Computed values

With fully quasi-harmonic phonons in HSE06 (with r2SCAN's k-mesh correction), we obtain for Lu$_{2}$O$_{2}$(O$_{2}$) (space group C2/m) a full-QHA orientation-averaged linear expansion coefficient α$_{L}$ at 300 K with the HSE06 hybrid functional of 7.7 ppm/K.